First-principles data

compound	system	method	remark	E_segr vs the solute in its ground-state site in bulk Ir (<0 = bound) [eV]
B diffusion along the coincidence interface of Ir(111) with Si-terminated 3C-SiC(111)	matched at 4:3 surface cells, rotated by 30°, SiC strained by 1.9% and 1.9%	DFT-r2SCAN	this method missed its lab check; an idealized interface	-1.20